{"compound": "Sn₃ZrS₇Se", "space_group": "Pm", "system": "ultrathin sheet, 1 layer", "method": "HLE17", "harmonic average of the effective mass of holes over crystal directions [m_e]": 0.369}
{"compound": "D019 Ir₃W", "system": "lutetium-for-tungsten substitution (Lu_W), 1 in 6", "method": "PET-OMAD-S (machine-learned potential)", "energy of substitution [eV]": -0.5}
{"compound": "Pb2ScBiO6", "space_group": "R-3", "method": "HSE06", "harmonic average of the effective mass of holes over crystal directions [m_e]": 1.161}
{"compound": "Rb2NiS2", "space_group": "Immm", "system": "As substituting for S, 12.5% As", "method": "HSE06", "a [Å]": 3.523, "unit cell dimension b [Å]": 7.353, "c-axis lattice parameter [Å]": 9.976, "average of the 2 shortest interatomic distances from the doping site [Å]": 2.332, "ΔV_atom/V_atom [%]": 3.018}
{"compound": "MgCd7S8", "space_group": "P3m1", "method": "r²SCAN", "a [Å]": 8.295, "c-axis lattice parameter [Å]": 6.736}
{"compound": "In₃Sn₂Mg₁₉", "space_group": "P1", "system": "far pair", "method": "r2SCAN+D3(BJ)", "remark": "doubtful", "E_int of the pair (< 0 for attraction) [eV]": -0.103}
{"compound": "Al₃Cu₄", "space_group": "R3̄", "system": "neutral copper on the aluminum site (Cu_Al), 28-atom cell", "method": "HISS", "mean density of states in a window of roughly ±0.4 eV centred on E_F [states/eV per atom]": 0.141}
{"compound": "ZrScGe", "space_group": "P4/nmm", "system": "(0 0 1) surface plane, 7.5 Å film", "method": "GAM", "surface energy γ [J m⁻²]": 0.8}
{"compound": "GaIn₂AlMg₁₀Ca₂", "space_group": "C2", "method": "AM05", "remark": "doubtful: it includes the strain energy of another functional's geometry", "alloy formation enthalpy from the C2/c parent compounds CaMg₅InGa and CaMg₅AlIn [meV per atom]": -1.510}
{"compound": "Ni₄HfSi₂", "space_group": "P4₂/mnm", "system": "neutral hafnium on the nickel site (Hf_Ni), 28-atom cell, from the pure elements", "method": "HSE06", "remark": "doubtful: it includes the strain energy of another functional's geometry", "energy of formation [eV]": 0.6}
{"compound": "Cd₂OTe", "space_group": "I4̄2d", "method": "PBEsol", "mean density of states in a window of roughly ±0.4 eV centred on E_F [states/eV per atom]": 0.209}
{"compound": "SnZr₂", "space_group": "P6₃/mmc", "system": "(112̄0) surface plane, 10.0 Å film", "method": "LDA", "remark": "doubtful", "mean density of states in a window of roughly ±0.2 eV centred on E_F [states/eV per atom]": 0.783}
{"compound": "SrNi4O8", "space_group": "R-3m", "system": "Al substituting for O (site 2 of 2), 1 in 16", "method": "r²SCAN", "average of the 3 shortest interatomic distances from the doping site [Å]": 1.756, "ΔV_atom/V_atom [%]": -4.269}
{"compound": "Ca2Pt4GaSn3", "space_group": "P-4m2", "system": "neutral Ca interstitial, 30-atom cell", "method": "r2SCAN+SOC", "mean density of states in a window of roughly ±0.4 eV centred on E_F [states/eV per atom]": 0.396}
{"compound": "SbAt₃", "space_group": "R3̄", "system": "ultrathin sheet, 2 layers", "method": "v2-sregTM", "VBM depth below vacuum [eV]": 5.8}
{"compound": "NbCoGe₂", "space_group": "P4/nmm", "system": "neutral vacancy on the niobium sublattice (V_Nb), 32-atom cell", "method": "r²SCAN", "mean outward displacement of first-shell atoms from the defect site [Å]": -0.033, "displacement d_max of the most displaced host atom [Å]": 0.081}
{"compound": "HfSc₄N₅", "space_group": "Immm", "system": "(0 1 0) surface plane, 4.5 Å film", "method": "r²SCAN", "work function [eV]": 2.2}
{"compound": "Cr4GeC2As", "space_group": "P-6m2", "system": "(11-20) surface, 7.3 Å film", "method": "PET-OMat-S (machine-learned potential)", "surface energy γ [J m⁻²]": 1.9}
{"compound": "Ir₉HfSc₂", "space_group": "P4/mmm", "system": "neutral boron interstitial (Bᵢ), 24-atom cell", "method": "AM05", "mean density of states in a window of roughly ±0.4 eV centred on E_F [states/eV per atom]": 0.757}
{"compound": "FeMn₂", "space_group": "C2/c", "method": "PBEsol", "mean density of states in a window of roughly ±0.2 eV centred on E_F [states/eV per atom]": 1.082}
{"compound": "AlMo₂Ti", "space_group": "F4̄3m", "system": "gallium-for-aluminum substitution (Ga_Al), 1 in 16", "method": "r²SCAN", "energy of substitution [eV]": 0.1}
{"compound": "MoNbHf₄C₅N", "space_group": "P1", "method": "r²SCAN", "average volume per atom [A^3/atom]": 12}
{"compound": "Ni₇Nb", "space_group": "P6̄m2", "system": "neutral vacancy on the nickel sublattice (V_Ni) (site 1 of 3), 24-atom cell", "method": "r²SCAN", "remark": "doubtful: the average over energy may be far from the value at the Fermi level itself, and can even change the other way", "mean density of states in a window of roughly ±0.4 eV centred on E_F [states/eV per atom]": 1.359}
{"compound": "Cd₅MgS₄Te₂", "space_group": "Cm", "system": "copper-for-cadmium substitution (Cu_Cd) (site 3 of 5), 1 in 15", "method": "r2SCAN+D3(BJ)", "calculated maximum gap around the Fermi energy [eV]": 1.094, "calculated HOMO-LUMO gap [eV]": 0.000}